Simulation summary

Crystal	Symmetry	System	Functional	Remark	Surface energy σ [J/m²]
CdBe4Te5	I-4	(100) surface	r2SCAN+rVV10	-	0.67
Y16Rh15In	Fm-3m	(331) surface	r2SCAN	-	1.36
Cs2UF7	P21/c	(110) surface	r2SCAN+rVV10	-	0.20
MnGe2Se4	C2/m	(001) surface	r2SCAN+rVV10	-	0.42
AgPbBr3	Cmcm	(001) surface	r2SCAN+rVV10	-	0.33
B2 TiZn	Pm-3m	(210) surface	r2SCAN	-	2.22
Ba24CrSi7O40	I-4m2	(100) surface	r2SCAN	may be polar	1.02
Cd15Be8AuO24	P1	(11-1) surface	r2SCAN	may be polar	0.93
rocksalt lead selenide	Fm-3m	(210) surface	r2SCAN+rVV10	-	0.45
CdIn4P4Se	R3m	(11-23) surface	r2SCAN+rVV10	may be polar	0.92
Ba15SnO4F24	Cm	(110) surface	r2SCAN	-	0.40
Pa2PtAl3	P63/mmc	(21-30) surface	r2SCAN	-	1.71
Li7TaO6	R3	(0001) surface	r2SCAN	-	0.63
Ga5As3Te3	Pmm2	(132) surface	r2SCAN+rVV10	-	0.66
Ni3Cu	Pm-3m	(100) surface	r2SCAN	-	2.32
Ca7Ga3N2	Cmmm	(010) surface	r2SCAN	-	0.74
Cs2AgVS4	Fddd	(013) surface	r2SCAN	-	0.20
yttrium borate (YBO3)	Pnma	(301) surface	r2SCAN+rVV10	-	1.14
pabstite (BaSnSi3O9)	-	(10-12) surface	r2SCAN	may be polar	1.40
Cs8Hg7TiH8F48	Cm	(010) surface	r2SCAN	-	0.18
SnGe2Si	I-42d	(110) surface	r2SCAN	-	1.08
Ta5NbC4	C2/m	(11-2) surface	r2SCAN	-	2.26
LuCuO3	Pnma	(201) surface	r2SCAN	-	1.34
Pr3CoC4	C2/m	(111) surface, no spin	r2SCAN	-	0.97
CaAg5In	I-4m2	(110) surface	r2SCAN	-	0.79
Ge2Te2S	Cmc21	(152) surface	r2SCAN+rVV10	-	0.36
Na2ZnSnO4	Pc	(010) surface	r2SCAN+rVV10	-	0.71
Sr2IrSi	Pnma	(100) surface	r2SCAN	-	0.48
CsAuTe2Se	C2/c	(011) surface	r2SCAN+rVV10	-	0.26
Zr2TcCo	Fm-3m	(111) surface	r2SCAN	-	2.34
CuMg7In8F40	P-1	(111) surface	r2SCAN	-	0.88
Sn5Se7	C2/m	(20-1) surface	r2SCAN	-	0.14